Calculations on ordered Al₀.₂₅Ga₀.₇₅P (P4̄3m) with MS2 yield an E_mix (ref. AlP and GaP, both F4̄3m) of 0.525 meV/atom.

With GGA-PBEsol, we obtain for ordered Al₀.₇₅Ga₀.₂₅P (P4̄3m) an E_mix (ref. AlP and GaP, both F4̄3m) of 3.088 meV/atom.